{"compound": "aminated m-HfO2(001) with 3.8 bridging NH2/nm² and 3.8 bridging OH/nm²", "system": "reaction O-H* + SiMe3(NMe2) → O-SiMe3* + HNMe2 (SiMe3(NMe2) = (dimethylamino)trimethylsilane), 1.06 nm² cell, gas at 10 Pa", "method": "transition-state theory on optB88-vdW//r²SCAN+rVV10", "remark": "r2SCAN+rVV10 missed its lab check on sticking probabilities; an approximate top, which may be no true saddle; the slab has a lower form; with estimated vibrations", "log10 of the net rate per site in s⁻¹ at 150 °C, for this reaction in the absence of competing ones": -17.2, "log10 of the net rate per site in s⁻¹ at 250 °C, for this reaction in the absence of competing ones": -14.6, "log10 of the net rate per site in s⁻¹ at 350 °C, for this reaction in the absence of competing ones": -12.7, "log10 of the net rate per site in s⁻¹ at 450 °C, for this reaction in the absence of competing ones": -11.4}
{"compound": "clean (110) surface of tungsten", "system": "reaction MoO2(acac)2 → C10H13MoO6* + H* (by C-H scission; MoO2(acac)2 = bis(acetylacetonato)dioxomolybdenum) at a full inhibitor layer of bis(dimethylamino)dimethylsilane (bound by SiMe2(NMe2)2 → SiC4H12N* + C2H6N*; 1.3 per nm²), less one molecule per cell,, 1.48 nm² cell", "method": "r²SCAN+rVV10", "remark": "not checked against measurements", "transition-state energy relative to the separated reactants [eV]": -5.64, "activation barrier from the adsorbed state [eV]": 0.48, "shift of the transition-state energy by the inhibitor, inhibited less uninhibited surface, each at its best site [eV]": 0.67, "final-state energy with products adsorbed, relative to reactants at infinite separation [eV]": -6.53}
{"compound": "clean (100) surface of TiN", "system": "reaction MoO2(acac)2 → C10H13MoO6* + H* (by C-H scission, on the surface's metal atoms; MoO2(acac)2 = bis(acetylacetonato)dioxomolybdenum), 1.78 nm² cell, gas at 10 Pa", "method": "transition-state theory on r²SCAN+rVV10", "remark": "this method missed its lab check on sticking probabilities; crowded by its periodic images; with estimated vibrations", "log10 of the reverse rate constant in s⁻¹ at 250 °C": 3.5, "log10 of the reaction probability at 250 °C": 0.0}
{"compound": "Si0.5Ge0.5(100), with OH on each dimer's Si and H on its Ge, on alternate sides of the row versus amorphous SiO2 with 4.1 OH per nm²", "system": "initial uptake of tricarbonyl(trimethylenemethane)ruthenium with no inhibitor, precursor at 10 Pa", "method": "transition-state theory on HSE06-D3(BJ)//r²SCAN+rVV10 (no better than guessing on published processes)", "remark": "r2SCAN+rVV10 missed its lab check on sticking probabilities; first steps on ideal surfaces, not a film's selectivity; one patch of a glass that a learned potential made; the limits are for a further step that takes 1 s or no time; the reference surface relaxed to a lower form; the slab has a lower form; this approach missed its lab check on selectivity; uptake on hydroxylated SiGe is rough", "lower limit of log10 of the uptake rate on hydroxylated SiGe over that on SiO2 (250 °C)": -6.3, "lower limit of log10 of the uptake rate on hydroxylated SiGe over that on SiO2 (350 °C)": -6.5, "upper limit of log10 of the uptake rate on hydroxylated SiGe over that on SiO2 (250 °C)": -1.2, "upper limit of log10 of the uptake rate on hydroxylated SiGe over that on SiO2 (350 °C)": 1.0}